DFT results

At the r2SCAN level, the (010) surface plane of orthorhombic AgCu6 (Immm, #71) (3.5 Å thick film) (remark: doubtful) shows a D(E) averaged from about 0.2 eV below to about 0.2 eV above EF of 0.354 states/eV per atom.
According to PBEsol, the (100) surface plane of tetragonal Hf2IrSi2 (P4/mbm, #127) (6.2 Å thick film) has a D(E) averaged from about 0.2 eV below to about 0.2 eV above EF of 0.624 states/eV per atom.
According to PBEsol, the (11-20) surface of V4AuCuC2 (P-6m2) (7.2 Å film) has a D(E) averaged from about 0.2 eV below to about 0.2 eV above EF of 0.981 states/eV per atom.
At the r2SCAN level, the (110) surface plane of tetragonal Hf3Se (I-4, #82) (15.3 Å thick film) shows a D(E) averaged from about 0.2 eV below to about 0.2 eV above EF of 0.745 states/eV per atom.
At the PBEsol level, monoclinic Ti4MoBi (C2/m, #12) shows a D(E) averaged from about 0.2 eV below to about 0.2 eV above EF of 0.697 states/eV per atom, a VRH shear modulus G of 62.36 GPa, an isotropic Young's modulus in the Voigt–Reuss–Hill (VRH) scheme of 161.5 GPa, an isotropic Poisson ratio (VRH) of 0.295, a longitudinal acoustic velocity (polycrystalline average) of 5.191 km s⁻¹ and a polycrystalline transverse sound velocity of 2.801 km s⁻¹.
According to PBEsol, the (001) surface plane of tetragonal Hf5C4N (I4/m, #87) (9.2 Å thick film) has a D(E) averaged from about 0.2 eV below to about 0.2 eV above EF of 0.156 states/eV per atom.
According to r2SCAN+D3(BJ), the (100) surface plane of monoclinic CaSc2Zn9 (C2/m, #12) (4.3 Å thick film) has a D(E) averaged from about 0.2 eV below to about 0.2 eV above EF of 0.830 states/eV per atom.
According to HISS, the (010) surface plane of monoclinic Sc3Ag2Ga4 (C2/m, #12) (8.8 Å thick film) has a D(E) averaged from about 0.2 eV below to about 0.2 eV above EF of 0.270 states/eV per atom.
According to HSEsol, orthorhombic trinickel aluminide (Ni3Al) (Pmmn, #59) has a D(E) averaged from about 0.2 eV below to about 0.2 eV above EF of 0.521 states/eV per atom.
According to HSE06, the (100) surface of SrAuP (Immm) (6.4 Å film) has a D(E) averaged from about 0.2 eV below to about 0.2 eV above EF of 0.250 states/eV per atom.
At the HSEsol level, the (100) surface of SrCuNiP2 (I-4m2) (10.0 Å film) shows a D(E) averaged from about 0.2 eV below to about 0.2 eV above EF of 0.240 states/eV per atom.
At the r2SCAN level, the (110) surface plane of tetragonal MoCu (P4/mmm, #123) (3.6 Å thick film) shows a D(E) averaged from about 0.2 eV below to about 0.2 eV above EF of 0.601 states/eV per atom.
According to r2SCAN, the (11-20) surface of HfZr2NbN4 (R3m) (6.4 Å film) has a D(E) averaged from about 0.2 eV below to about 0.2 eV above EF of 0.486 states/eV per atom.
At the HSE06 level, the (101) surface plane of tetragonal CaMg5Y4 (P4/mmm, #123) (11.1 Å thick film) shows a D(E) averaged from about 0.2 eV below to about 0.2 eV above EF of 0.878 states/eV per atom.
At the optB86b-vdW level, trigonal Pt2PdTe6 (P-31m, #162) shows a D(E) averaged from about 0.2 eV below to about 0.2 eV above EF of 0.376 states/eV per atom.
According to BEEF-vdW, the (11-20) surface of Au4In3Sb3 (P3m1) (4.6 Å film) has a D(E) averaged from about 0.2 eV below to about 0.2 eV above EF of 0.487 states/eV per atom.
At the r2SCAN+SOC level, the (100) surface of Ta2Nb4CN5 (C2/m) (5.6 Å film) shows a D(E) averaged from about 0.2 eV below to about 0.2 eV above EF of 0.422 states/eV per atom.
According to r2SCAN, the (100) surface plane of tetragonal BaAl2Sn2 (P4/nmm, #129) (5.1 Å thick film) (remark: doubtful) has a D(E) averaged from about 0.2 eV below to about 0.2 eV above EF of 0.395 states/eV per atom.
At the WC level, the (010) surface plane of orthorhombic W2MoVO8 (Cmmm, #65) (6.8 Å thick film) (remark: doubtful) shows a D(E) averaged from about 0.2 eV below to about 0.2 eV above EF of 0.456 states/eV per atom, a spin polarization near EF of -29.72 % and a largest on-site spin moment of 1.659 μ_B.
According to PBEsol, a (110) film of Fe4CoAl (around 8 angstroms thick, outermost aluminum swapped out for gallium) has a D(E) averaged from about 0.2 eV below to about 0.2 eV above EF of 0.880 states/eV per atom, a spin polarization near EF of -44.64 % and a largest on-site spin moment of 2.725 μ_B.
At the r2SCAN level, a (111) film of VPd3 (thickness: approx. 11 Å) shows a D(E) averaged from about 0.2 eV below to about 0.2 eV above EF of 0.839 states/eV per atom, a spin polarization near EF of 54.24 % and a largest on-site spin moment of 2.110 μ_B.
At the r2SCAN level, cubic ScAgZnAl (F-43m, #216) shows a D(E) averaged from about 0.2 eV below to about 0.2 eV above EF of 0.282 states/eV per atom and a mean Fermi speed of 8.504 10⁵ m/s.
At the vdW-DF3-opt1 level, YTaN2 (P63/mmc) shows a D(E) averaged from about 0.2 eV below to about 0.2 eV above EF of 0.030 states/eV per atom.
At the HSE06 level, the (10-10) surface plane of hexagonal RhNiP (P-62m, #189) (20.4 Å thick film) shows a D(E) averaged from about 0.2 eV below to about 0.2 eV above EF of 0.287 states/eV per atom.
According to N12, the (10-11) surface plane of rhombohedral Co4Cu (R-3m, #166) (8.5 Å thick film) has a D(E) averaged from about 0.2 eV below to about 0.2 eV above EF of 1.128 states/eV per atom, a spin polarization near EF of -74.05 % and a largest on-site spin moment of 1.729 μ_B.
According to r2SCAN, a (101) film of NiCuIn4 (~7 Å thick ({111} of the parent cubic lattice), outermost In replaced by Au) has a D(E) averaged from about 0.2 eV below to about 0.2 eV above EF of 0.399 states/eV per atom.
At the HSE06 level, the (0001) surface of Pd3AuBi6Sb2 (R-3) (4.0 Å film) (remark: doubtful: the cells may differ in a second way, such as a distortion that only some of them made, so their differences needn't come from the stated change) shows a D(E) averaged from about 0.2 eV below to about 0.2 eV above EF of 0.367 states/eV per atom.
According to r2SCAN, tetragonal TiNbGe (P4/nmm, #129) has a D(E) averaged from about 0.2 eV below to about 0.2 eV above EF of 0.591 states/eV per atom.
At the PBEsol level, hexagonal Mg2PtSn (P63/mmc, #194) shows a D(E) averaged from about 0.2 eV below to about 0.2 eV above EF of 0.214 states/eV per atom, a VRH shear modulus G of 36.96 GPa, an isotropic Young's modulus in the Voigt–Reuss–Hill (VRH) scheme of 97.75 GPa, an elastic modulus C11 of 163.3 GPa, an elastic modulus C12 of 117.6 GPa and an elastic modulus C13 of 26.61 GPa.
According to LDA, the (10-10) surface plane of hexagonal Zr2Ga (P63/mmc, #194) (12.5 Å thick film) has a D(E) averaged from about 0.2 eV below to about 0.2 eV above EF of 1.214 states/eV per atom.
According to PBEsol, the (110) surface of Ta2Pd3 (I4/mmm) (7.9 Å film) has a D(E) averaged from about 0.2 eV below to about 0.2 eV above EF of 0.985 states/eV per atom.
According to HSE06, the (100) surface plane of tetragonal Sc3SnO (P4/mbm, #127) (6.2 Å thick film) has a D(E) averaged from about 0.2 eV below to about 0.2 eV above EF of 0.590 states/eV per atom.